* clean C54-TiSi$_{2}$(001), MoO2Cl2 adsorbed on a full inhibitor layer of (dimethylamino)trimethylsilane (bound by SiMe3(NMe2) → SiC3H9* + C2H6N*; 1.3 per nm²), slab cell with a surface area of 1.57 nm²: r2SCAN+rVV10 (remark: the slab has a lower form) shortest Mo–Si distance between the molecule and the surface (Mo in the molecule, Si in the surface) 2.40 angstrom, shortest O–Ti distance between the molecule and the surface (O in the molecule, Ti in the surface) 1.85 angstrom, height of the precursor Mo atom above the topmost heavy atom of the undisturbed layer -1.5 angstrom, q$_{Bader}$ of the adsorbed molecule -2.50 e